Computed values

CsOs(PO4)2 (space group #147), 189Os Mössbauer effect by r2SCAN meta-GGA -> osmium nuclear quadrupole coupling e²Qq -2.10 mm/s, EFG tensor eigenvalue V_zz for Os -2.95 ×10²¹ V/m², η_Q(Os) 0.45
LaGdOs2P2O2 (space group P4mm), 189Os Mössbauer spectrum by r2SCAN meta-GGA -> osmium nuclear quadrupole coupling e²Qq 16.43 mm/s, EFG tensor eigenvalue V_zz for Os 23.1 ×10²¹ V/m², η_Q(Os) 0.04